Calculated properties

compound & space group & system & method & result \\
\hline
monoclinic Mg$_6$Te$_5$Se & C2/m & [001]–[010] shear strain: +2.4% & hybrid DFT (HSE06) & nearest-neighbor distance averaged over all atoms 2.848 angstrom; min. Te–1NN distance 2.893 angstrom; longest Te bond length in the first coordination shell 3.068 angstrom \\
rhombohedral NiGeO$_3$ & R-3 & with the lattice vectors of NiTiO$_3$ & hybrid DFT (HSE06) & nearest-neighbor distance averaged over all atoms 1.920 angstrom; Ge-site bond length averaged over the 6 nearest neighbours 1.925 angstrom \\
CoNiC2 & Amm2 & on the lattice of CoNiB2 & DFT (PBEsol) & nearest-neighbor distance averaged over all atoms 1.859 angstrom; average distance from the C site to the atoms in its nearest-neighbour shell 1.979 angstrom \\
MnPtSe3S & Pm & spins 120° spiral & rev-vdW-DF2 & nearest-neighbor distance averaged over all atoms 2.413 angstrom \\
TiReS$_4$ & - & nanosheet & DFT (r2SCAN) & nearest-neighbor distance averaged over all atoms 2.386 angstrom; height difference Δz between the highest and lowest atoms 3.065 angstrom; lattice parameter b 5.644 angstrom; Ti-site bond length averaged over the 6 nearest neighbours 2.421 angstrom \\
triclinic C$_5$H$_4$N$_2$O$_3$Se$_2$ & P-1 & with the lattice vectors of C$_5$H$_4$N$_2$O$_3$S$_2$ & HSE06+D3 & nearest-neighbor distance averaged over all atoms 1.247 angstrom; Se-site bond length averaged over the 2 nearest neighbours 1.883 angstrom \\
monoclinic Ba$_3$Ga$_4$Ge$_2$ & C2/m & +1.5% biaxial strain in (001), no Poisson relaxation & DFT (r2SCAN) & nearest-neighbor distance averaged over all atoms 2.870 angstrom; min. Ba–1NN distance 3.560 angstrom; longest Ba bond length in the first coordination shell 3.708 angstrom \\
C4H9N & P21/c & +4.5% shear strain between [100] and [010] & HSE06+D3 & nearest-neighbor distance averaged over all atoms 1.082 angstrom; min. N–1NN distance 1.025 angstrom; longest N bond length in the first coordination shell 1.025 angstrom \\
Rb3Nb2S11 & C2/c & on the lattice of K3Nb2S11 & DFT (PBEsol) & nearest-neighbor distance averaged over all atoms 2.340 angstrom; average distance from the Rb site to the atoms in its nearest-neighbour shell 3.491 angstrom \\
monoclinic Ba$_4$Se$_3$ & C2/m & with the lattice vectors of Sr$_4$Se$_3$ & DFT (PBEsol) & nearest-neighbor distance averaged over all atoms 3.077 angstrom; average distance from the Ba site to the atoms in its nearest-neighbour shell 3.105 angstrom \\
trigonal Cd$_3$PbSeTe$_3$ & P3m1 & with the lattice vectors of Cd$_3$HgSeTe$_3$ & DFT (PBEsol) & nearest-neighbor distance averaged over all atoms 2.733 angstrom; Pb-site bond length averaged over the 4 nearest neighbours 3.028 angstrom \\
orthorhombic TiMnV$_4$Mo$_2$ & Pmmn & -2.4% biaxial strain in (001), no Poisson relaxation & DFT (r2SCAN) & nearest-neighbor distance averaged over all atoms 2.507 angstrom; min. Ti–1NN distance 2.597 angstrom; longest Ti bond length in the first coordination shell 3.057 angstrom \\